Simulation summary

Within SevenNet-l3i5 (machine-learned potential), monoclinic Cu₂InTe₄Tl in C2 is found to have a mixing enthalpy with respect to I-42d CuInTe₂ and I-42d CuTlTe₂ of -4.053 meV per atom.